Calculated properties

PBE0-D3(BJ)//ωB97X-D3(BJ) run on dissociative electron ionisation of isolated Mo(NH3) (products: Mo⁺, NH3, 2 e⁻) (remark: not checked against measurements; a ground state's spin is unsure) finished: minimum energy thermochemically required for the reaction at 0 K = 7.43 eV
r²SCAN run on amorphous In-Ga-Zn oxide (In:Ga:Zn = 3:2:1), Zn atom (bonded to 4 O; 3.77 Å from the defect) at interstitial H (charge -1; as H on metal; nearest metals In at 1.7 Å, In at 2.0 Å, Ga at 2.6 Å, Ga at 2.7 Å and Ga at 3.5 Å) (remark: not checked against measurements; a learned potential made the glass; usually not the lowest form at this charge; without the cell's charged background, about 0.2 eV higher per unit of positive charge; with the core hole its sign may differ) finished: initial-state ΔBE(Zn 1s) vs. the Zn mean in the defect-free film = -0.16 eV, defect-induced initial-state shift in the Zn 1s binding energy of the same atom = 0.18 eV
CCSD(T)//ωB97X-D3(BJ) run on the gas-phase dissociative ionization e⁻ + WH2F2 → WHF2 + H⁺ + 2 e⁻ (remark: not checked against measurements; a ground state's spin is unsure) finished: minimum energy thermochemically required for the reaction at 0 K = 16.54 eV
r2SCAN+rVV10 run on hydrogenated amorphous silicon carbonitride (SiCN:H) with 21% H (modelled as Si46N32C26H28), one CO molecule, at one cell's bottleneck, in a ring of 11 Si, 7 C and 4 N atoms, centred 1.87 Å from the nearest atom of the undisturbed glass, closest contact O to H 2.07 Å (remark: not checked against measurements; the glass is a bond-switching model; for the intact gas, which may also react with the glass; counted from a lower form of the glass) finished: migration barrier from the lowest-energy site to the highest saddle point on the most favorable path through the glass = 0.86 eV
transition-state theory on optB88-vdW//r2SCAN+rVV10 run on clean (111) facet of Cu, MoCl5 adsorbed on a full inhibitor layer of ethanol (bound by EtOH → C2H5O* + ½ H2; 4.7 per nm²), 1.48 nm² slab cell, gas phase at 10 Pa (remark: not checked against measurements; the inhibitors move aside, over an unknown barrier; with estimated vibrations) finished: log10 θeq of the intact molecule at 400 °C, neglecting reactions = 0.0
r2SCAN with a full core hole run on underdense amorphous InGaZnO4 of density 5.53 g/cm³, O atom (neighbours Ga at 1.91 Å (which has 5 O), Zn at 1.92 Å (4 O), In at 2.13 Å (5 O)), defect-free, melt-quenched sample 2, broadened by 1 eV, energy scale aligned to the experimental peak of ZnO (remark: such values missed their lab check; a learned potential made the glass) finished: O K-edge absorption threshold (taken at a cross-section of 0.25 Mb) = 531.42 eV, intensity-weighted mean energy of the O K-edge absorption (528–548 eV) = 538.86 eV, 1st peak energy in O K-XANES (of 4 peaks) = 534.0 eV, energy of the 2nd of 4 maxima in the oxygen K-edge X-ray absorption spectrum = 535.6 eV, O K-edge photoabsorption peak location (no. 3 of 4) = 540.9 eV, 4th peak energy in O K-XANES (of 4 peaks) = 544.4 eV
r2SCAN + SOC run on Y3Ru [Pnma], r2SCAN structure, axes c < a < b finished: ballistic conductance per unit area across the (111) plane = 0.203 ×10¹⁵ S/m²
PBE0-D3(BJ) run on gaseous Fe(PF3)5 finished: μ = 0.03 D, E_HOMO = -7.79 eV, calculated H-L gap = 6.19 eV, zero-point vibrational energy (ZPVE) = 148.2 kJ mol⁻¹, standard molar entropy at 298 K = 678 J/(mol K), wavenumber of the strongest IR-active mode in the harmonic approximation = 928 1/cm
PBEsol run on hydroxylated α-Al2O3(0001), with 15.3 bridging OH per nm², band of the Mo-F stretch of F bonded to Mo (mixed with the bend of OH bonded to two Al; the higher in wavenumber of 2 such; one mode per cell) at the reacting site after the step O-H* + MoF6 → O-MoF5* + HF, 1.4 nm² cell (remark: not checked against measurements; the product may have lower forms) finished: IIR per cell (E ⊥ surface) = 74 km/mol
r2SCAN+rVV10 run on trimethyl(pyrrolidino)silane adsorbed on hydroxylated anatase TiO2(001), with 4.7 terminal OH per nm², undissociated, 0.78 molecules/nm² (remark: the real surface's reconstruction is left out; at best metastable, as a reacted form is lower in r2SCAN+rVV10) finished: deformation energy of the surface = 0.68 eV, deformation energy of the adsorbate = 0.31 eV, interaction energy between the distorted adsorbate and distorted surface = -1.96 eV, adsorption energy contribution from nonlocal vdW correlation = -0.69 eV
r2SCAN+rVV10 run on one Ni atom on free-standing pristine monolayer WSe2 in the 1H phase, under 4% biaxial tension (remark: not checked against measurements) finished: permeation barrier across the sheet, referenced to the landing site = 0.95 eV
transition-state theory on r2SCAN+rVV10 run on amorphous HfO2 surface with an OH density of 6.7 nm⁻², reaction O-H* + HfCp2Cl2 → O-Hf(C5H5)2Cl* + HCl (HfCp2Cl2 = dichlorobis(cyclopentadienyl)hafnium), 1.19 nm² slab cell, gas phase at 10 Pa (remark: this method missed its lab check on sticking probabilities; one patch of a glass that a learned potential made) finished: Arrhenius activation energy at 250 °C, relative to the adsorbed state = 0.69 eV, log10 of the forward prefactor in s⁻¹ at 250 °C, with the adsorbed state as the initial state = 13.4, log10 of the first-order rate constant for reaction of the adsorbed species, in s⁻¹, at 250 °C = 6.7, common logarithm of the rate coefficient for the reverse process (per second) at 250 °C = 11.2, log10 γ (γ = reaction probability per collision) at 250 °C = -0.1